{"compound": "Au3Ca3Sb4", "space_group": "I-43d", "method": "PBE", "magnetic moment [μB per atom]": 0.00}